Ga2Ag2SSe3 (100) (C2, No. 5), 10.9 Å film / DFT-r2SCAN / surface energy σ: 0.65 J/m^2